Simulation summary

Within transition-state theory on PBE0-D3(BJ) on r2SCAN+rVV10 geometries, one H2O molecule in densified amorphous SiO2 network (remark: not checked against measurements; the glass is a bond-switching model; uncertain by an order of magnitude or more; a real film may be far more permeable; in some cells a lower path may be missing) is found to have a log10 of the permeability in mol/(m s Pa) (dilute gas, 200 °C, median over 5 cells) of -25.0, a log10 of the permeability in mol/(m s Pa) (dilute gas, 400 °C, median over 5 cells) of -22.2 and a log10 of the permeability in mol/(m s Pa) (dilute gas, 900 °C, median over 5 cells) of -19.1.